Simulation summary

According to r2SCAN, Gd₃CdAlS₇ in P6₃ has a main component V_zz of the EFG tensor at Gd of -10.2 ×10²¹ V/m², an asymmetry parameter of the electric field gradient at Gd of 0.06, a magnitude of the Gd quadrupole coupling constant of 312 MHz, a max. NQR freq. (Gd) of 156 MHz, a main component V_zz of the EFG tensor at Cd of 1.74 ×10²¹ V/m² and an asymmetry parameter of the electric field gradient at Cd of 0.00.

According to r2SCAN, NiPd₈Au₂ in P-1 has a Ni local moment of 1.28 μB and an Au local moment of 0.04 μB.

At the r2SCAN level, TiZnSn in Cmmm shows a reflectance at 450 nm of 49 %, a reflectance at 550 nm of 51 %, a reflectance at 633 nm of 52 % and a reflectance at 650 nm of 52 %.

At the r²SCAN+rVV10 level, the 99Ru Mössbauer spectrum of C8H7ClO2Ru in P21/c shows an isomeric shift of ruthenium referred to Ru metal of -0.26 mm/s, a quadrupole coupling eQV_zz at the Ru site of 0.82 mm/s, a main component V_zz of the EFG tensor at Ru of 10.6 ×10²¹ V/m² and an asymmetry parameter of the electric field gradient at Ru of 0.74.

According to r²SCAN+rVV10, MgZrBi₂ in P4/mmm has a main component V_zz of the EFG tensor at Mg of -1.99 ×10²¹ V/m², an asymmetry parameter of the electric field gradient at Mg of 0.00, a magnitude of the Mg quadrupole coupling constant of 9.59 MHz, a max. NQR freq. (Mg) of 2.88 MHz, a main component V_zz of the EFG tensor at Zr of 0.92 ×10²¹ V/m² and an asymmetry parameter of the electric field gradient at Zr of 0.00.

At the r2SCAN level, Sc₂Zn₃Ge₃ in Pmmm shows an ε_2^inter(3 eV) of 13 and an ε_2^inter(5 eV) of 9.7.

According to r2SCAN, SmTiO₃Cl in C2/m has a B/G of 2.33, a P-wave velocity V_P of 5.47 km/s, a shear sound velocity of 2.86 km/s, an average sound velocity of 3.20 km/s, a θ_Debye of 382 K and a minimum lattice thermal conductivity κ_min of 1.0 W/m-K.

At the r2SCAN level, LaMnCoSi₂ in I-4m2 shows a bulk modulus K of 98 GPa.

According to r2SCAN, Zn3(HPO4)(SeO3)2·H2O in P-1 has an elastic stiffness constant C45 of 2.7 GPa, an elastic stiffness constant C46 of 0.6 GPa and an elastic stiffness constant C56 of -6.8 GPa.

According to r2SCAN, BaPtZn₂Ge in I4mm has an ε_2^inter(0.5 eV) of 18, an ε_2^inter(0.75 eV) of 29, an ε_2^inter(1 eV) of 27, an ε_2^inter(1.25 eV) of 22, an ε_2^inter(1.5 eV) of 25 and an ε_2^inter(2 eV) of 23.

According to r²SCAN shifted to the HSE06 gap, PtAuF6 in C2/c has a real part of the refractive index at 589 nm with the electric field 8° off the a axis of 2.74, a n_b(589 nm) of 2.07 and a refractive index at 589 nm for light polarized nearly perpendicular to the ab plane of 2.53.

At the r2SCAN level, SrCa₂Pt₉ in R-3m shows a modulus of rigidity of 66.3 GPa, a modulus of elasticity of 175 GPa, a Poisson's ratio ν of 0.32, a density ρ of 14.3 g cm⁻³, a B of 161 GPa and a universal elastic anisotropy (A_U) of 0.39.

According to r2SCAN, CsZnH₃ in P2₁/c has a cell volume per atom of 20 Å3/atom.

According to HSE06, Fe₂C₂N₃H₃F₅ in C2/c has a calculated band-gap energy of 0.5 eV.

At the r²SCAN+rVV10 level, RbZnNpTe₃ in Cmcm shows an energy separation between the spin-up and spin-down valence band maxima of 1.05 eV and a spin splitting between the conduction band edges of 0.27 eV.

According to r²SCAN+rVV10, SrV2F12 in P-4m2 has a vanadium 3d occupation number per atom of 2.6, a centre of gravity of the occupied V 3d states with respect to the top of the valence band of -3.53 eV, a fluorine 2p occupation number per atom of 5.4 and a centre of gravity of the occupied F 2p states with respect to the top of the valence band of -1.79 eV.

At the r²SCAN+rVV10 level, (HBr)(HI) in Cm shows a formation energy per atom of -0.1 eV per atom.

At the r2SCAN level, MgZrO₃ in R-3 shows an elastic stiffness constant C15 of -12.7 GPa.

According to r2SCAN, V₄ZnC₂As in P-6m2 has a ρ × λ (worst axis) of 21.7 ×10⁻¹⁶ Ω m².

At the r2SCAN level, TaNb₂Mo₃ in P4/mmm shows an elastic stiffness constant C11 of 395 GPa, an elastic stiffness constant C12 of 150 GPa, an elastic stiffness constant C13 of 150 GPa, an elastic stiffness constant C33 of 394 GPa, an elastic stiffness constant C44 of 57.0 GPa and an elastic stiffness constant C66 of 57.4 GPa.

According to r2SCAN, NbRh₂Cu in P4/mmm has a σ_abs/V for a small spherical nanoparticle in water at λ = 400–700 nm of 6.3 μm²/μm³ and a σ_abs/V for a small spherical nanoparticle in water at λ = 700–1350 nm of 2.0 μm²/μm³.

According to r2SCAN, K₂ReF₈ in Pnma has a potassium 3p occupation number per atom of 6.0, a centre of gravity of the occupied K 3p states with respect to the top of the valence band of -11.31 eV, a rhenium 5d occupation number per atom of 3.6, a centre of gravity of the occupied Re 5d states with respect to the top of the valence band of -6.15 eV, a fluorine 2p occupation number per atom of 5.5 and a centre of gravity of the occupied F 2p states with respect to the top of the valence band of -4.08 eV.

According to r2SCAN, PbZn(SO₄)₂ in R-3 has a ΔE_hull of 15 meV atom⁻¹, a cohesive energy of the solid of 4.31 eV per atom, a density ρ of 5.38 g cm⁻³ and a heat of formation with spin-orbit effects included of -1.530 eV per atom.

According to r2SCAN, MnV4S8 in F-43m has a conduction-band effective mass of 2.10 mₑ.

At the r²SCAN+rVV10 shifted to the HSE06 gap level, RbBiBr4 in C2/c shows a long-wavelength refractive index of 1.98, a high-frequency dielectric constant ε_∞ of 3.92, a real refractive index (589 nm) of 2.07, a Δn (long-wavelength limit) of 0.049, a 589 nm birefringence of 0.049 and an Abbe value of 14.

At the r2SCAN level, LaAu₆Ga₄ in P-6m2 shows a CIE L* of 82, an a* coordinate in CIELAB color space of 3, a CIE b* of 3 and a chroma (C*_ab) of 4.

At the r2SCAN level, Ti3VRu2 in P4/mmm shows a volume dependence of the magnetic moment, ∂ln m/∂ln V of 1.89 and a B of 179 GPa.

At the r²SCAN+rVV10 level, K4CeTb3S8 in R-3m shows an electron DOS effective mass of 0.84 mₑ, a conduction band effective density of states N_c at 300 K of 1.9e+19 per cm³, a gap to the next-higher conduction band in the same spin channel of 0.00 eV, an energy offset to the CBM of the other spin channel of 0.04 eV, an effective hole mass for density of states calculations of 17 mₑ and a 300 K effective density of valence-band states N_V of 1.7e+21 per cm³.

At the r2SCAN level, PbMgCdF6 in P-31c shows an average Bader charge of Pb of 1.65 e, an average Bader charge of Mg of 1.79 e, an average Bader charge of Cd of 1.49 e and an average Bader charge of F of -0.82 e.

At the r2SCAN level, Gd₂Cu₂Tl in Cmmm shows an average Bader charge of Gd of 1.43 e, an average Bader charge of Cu of -0.87 e and an average Bader charge of Tl of -1.11 e.

According to r2SCAN, Sc₂PtB₆ in Pbam has an ε_2^inter(0.5 eV) of 85, an ε_2^inter(0.75 eV) of 52, an ε_2^inter(1 eV) of 30, an ε_2^inter(1.25 eV) of 18, an ε_2^inter(1.5 eV) of 13 and an ε_2^inter(2 eV) of 13.

According to r2SCAN, Ca₃Ni₃Cu in Cmcm has a DOS(E_F) of 0.64 per eV per atom.